Simulation summary

crystal, symmetry, functional, remark, result
AgFeO(SeO3), Pnma, r²SCAN+U+rVV10, -, max. atomic moment 3.84 μB; magnetisation μ_0M 0.00 T; ferromagnetic stabilization energy relative to the lowest competing magnetic order -90 meV per magnetic atom
Cu2RuO5, Cc, DFT (r2SCAN), -, max. atomic moment 0.89 μB; magnetisation μ_0M 0.00 T
Fe₆Ta₄O₁₉, P3̄1m, hybrid DFT (HSE06), -, max. atomic moment 3.85 μB; magnetisation μ_0M 0.00 T; ferromagnetic stabilization energy relative to the lowest competing magnetic order -208 meV per magnetic atom
Mn₅Pd₂Au, P4/mmm, DFT (r2SCAN), -, max. atomic moment 4.07 μB; magnetisation μ_0M 0.00 T; absolute spin polarisation at the Fermi level 0.00 %; ferromagnetic stabilization energy relative to the lowest competing magnetic order -175 meV per magnetic atom
BaCo₄RuO₇, Cc, r²SCAN+U, the magnetic order is undecided, max. atomic moment 2.42 μB; magnetisation μ_0M 0.29 T
Tl₂YOsO₇, Cmmm, DFT (r2SCAN), -, max. atomic moment 1.05 μB; magnetisation μ_0M 0.00 T
YTi₃O₆, Ia3̄, r²SCAN+U, -, max. atomic moment 0.69 μB; magnetisation μ_0M 0.00 T; ferromagnetic stabilization energy relative to the lowest competing magnetic order -25 meV per magnetic atom
Sc₂CrMoN₅, P3m1, DFT (r2SCAN), -, max. atomic moment 2.30 μB; ferromagnetic stabilization energy relative to the lowest competing magnetic order -111 meV per magnetic atom
Cr₂OCl₄, C2/m, r²SCAN+U+rVV10, -, max. atomic moment 2.12 μB; magnetisation μ_0M 0.00 T; ferromagnetic stabilization energy relative to the lowest competing magnetic order -155.1 meV per magnetic atom
Y4TiSb5, P-3m1, r²SCAN+rVV10, the magnetic order is undecided, max. atomic moment 0.21 μB; magnetisation μ_0M 0.00 T; absolute spin polarisation at the Fermi level 0.00 %; ferromagnetic stabilization energy relative to the lowest competing magnetic order -1 meV per magnetic atom
MnTi₂O₆, P4₂/mnm, hybrid DFT (HSE06), -, max. atomic moment 2.59 μB; magnetisation μ_0M 0.00 T; ferromagnetic stabilization energy relative to the lowest competing magnetic order -4 meV per magnetic atom
FePdSbO₅, Imma, r²SCAN+U+rVV10, -, max. atomic moment 3.84 μB; magnetisation μ_0M 0.00 T; ferromagnetic stabilization energy relative to the lowest competing magnetic order -11 meV per magnetic atom
K₅Ti₆Te₁₂, C2/m, r²SCAN+rVV10, the magnetic order is undecided, max. atomic moment 0.81 μB; magnetisation μ_0M 0.08 T; absolute spin polarisation at the Fermi level 100 %; ferromagnetic stabilization energy relative to the lowest competing magnetic order 0.0 meV per magnetic atom
Mn2F5, Cmmm, r²SCAN+U, -, max. atomic moment 3.77 μB; magnetisation μ_0M 0.00 T; absolute spin polarisation at the Fermi level 0.00 %; ferromagnetic stabilization energy relative to the lowest competing magnetic order -4 meV per magnetic atom
Ni₂Cr₂Se₅, P6₃/mmc, r²SCAN+rVV10, -, max. atomic moment 2.86 μB; magnetisation μ_0M 0.00 T; absolute spin polarisation at the Fermi level 0.00 %; ferromagnetic stabilization energy relative to the lowest competing magnetic order -103 meV per magnetic atom
CoRuF₆, P1̄, r²SCAN+U+rVV10, -, max. atomic moment 2.62 μB; magnetisation μ_0M 0.00 T; ferromagnetic stabilization energy relative to the lowest competing magnetic order -15 meV per magnetic atom
Mn₂CrO₆, P4₂/mnm, r²SCAN+U, -, max. atomic moment 2.56 μB; magnetisation μ_0M 0.00 T; ferromagnetic stabilization energy relative to the lowest competing magnetic order -15.7 meV per magnetic atom
Cu₂ZnO₃, F222, r²SCAN+U, -, max. atomic moment 0.65 μB; magnetisation μ_0M 0.00 T; ferromagnetic stabilization energy relative to the lowest competing magnetic order -14 meV per magnetic atom
Ag₆MgMo₁₀O₃₃, P1, r²SCAN+U, -, max. atomic moment 0.42 μB; magnetisation μ_0M 0.00 T; ferromagnetic stabilization energy relative to the lowest competing magnetic order -1 meV per magnetic atom
SrMo2O5, R-3m, DFT (r2SCAN), -, max. atomic moment 0.99 μB; magnetisation μ_0M 0.00 T; absolute spin polarisation at the Fermi level 0.00 %
Ba4Zn3Fe2Si3O16, P1, DFT (r2SCAN), -, max. atomic moment 3.49 μB; magnetisation μ_0M 0.00 T; ferromagnetic stabilization energy relative to the lowest competing magnetic order -325 meV per magnetic atom
SrCu3O3, P6122, DFT (r2SCAN), -, max. atomic moment 0.26 μB; magnetisation μ_0M 0.11 T; absolute spin polarisation at the Fermi level 90 %; ferromagnetic stabilization energy relative to the lowest competing magnetic order 8 meV per magnetic atom
TcTe₂O₆, P4̄2₁m, DFT (r2SCAN), -, max. atomic moment 1.41 μB; magnetisation μ_0M 0.00 T; ferromagnetic stabilization energy relative to the lowest competing magnetic order -357 meV per magnetic atom
MgCo₂O₃, Cmmm, r²SCAN+U, -, max. atomic moment 2.59 μB; magnetisation μ_0M 0.00 T; ferromagnetic stabilization energy relative to the lowest competing magnetic order -74 meV per magnetic atom
Y₃MnO₆, Cmc2₁, r²SCAN+U, -, max. atomic moment 3.16 μB; magnetisation μ_0M 0.00 T; ferromagnetic stabilization energy relative to the lowest competing magnetic order -2 meV per magnetic atom
TmCrGe, P6̄2m, DFT (r2SCAN), 4f moments left out, max. atomic moment 3.50 μB; magnetisation μ_0M 0.00 T; absolute spin polarisation at the Fermi level 0.00 %; ferromagnetic stabilization energy relative to the lowest competing magnetic order -288 meV per magnetic atom
Nb₂SeS₂, C2/c, r²SCAN+rVV10, -, max. atomic moment 1.10 μB; magnetisation μ_0M 0.00 T; ferromagnetic stabilization energy relative to the lowest competing magnetic order -15 meV per magnetic atom
Sc₂MnCo₅B₂, P4/mbm, DFT (r2SCAN), the magnetic order is undecided, max. atomic moment 3.40 μB; magnetisation μ_0M 0.00 T; absolute spin polarisation at the Fermi level 0.00 %; ferromagnetic stabilization energy relative to the lowest competing magnetic order -4.6 meV per magnetic atom
CaCoCrVSe₆, P1, DFT (r2SCAN), the magnetic order is undecided, max. atomic moment 3.18 μB; magnetisation μ_0M 0.34 T; absolute spin polarisation at the Fermi level 100 %; ferromagnetic stabilization energy relative to the lowest competing magnetic order 1 meV per magnetic atom
TiVOsAl, F4̄3m, DFT (r2SCAN), -, max. atomic moment 1.97 μB; magnetisation μ_0M 0.48 T; absolute spin polarisation at the Fermi level 22 %; ferromagnetic stabilization energy relative to the lowest competing magnetic order 94 meV per magnetic atom
FeSc2TaS6, P3m1, r²SCAN+rVV10, -, max. atomic moment 3.36 μB; magnetisation μ_0M 0.00 T; ferromagnetic stabilization energy relative to the lowest competing magnetic order -12 meV per magnetic atom
AlVO₂(BO₃), Pmma, r²SCAN+U, the magnetic order is undecided, max. atomic moment 0.80 μB; magnetisation μ_0M 0.14 T; ferromagnetic stabilization energy relative to the lowest competing magnetic order 0.0 meV per magnetic atom